Simulation summary

hexagonal beryllium oxide (P6_3mc), wurtzite structure, in tension along [2-1-10], other stresses relaxed by r²SCAN (remark: not checked against measurements; approximate; only a few wavevectors were tested) → ideal strength (true stress, limited by elastic instability) 43.8 GPa, nominal tensile strain at the onset of instability 20.1 %
cubic platinum dialuminide (Fm-3m), fluorite-type structure, in shear on (111) along [11-2], other stresses relaxed by r²SCAN (remark: not checked against measurements; approximate; only a few wavevectors were tested) → ideal strength (true stress, limited by elastic instability) 7.41 GPa, engineering shear strain at the onset of instability 16.1 %
trigonal tin disulfide (P-3m1), 1T polytype, in tension along [2-1-10], other stresses relaxed by r²SCAN+rVV10 (remark: not checked against measurements; approximate; only a few wavevectors were tested) → σ_true at first loss of stability (by phonon softening) 10.8 GPa, nominal tensile strain at the onset of instability 17.1 %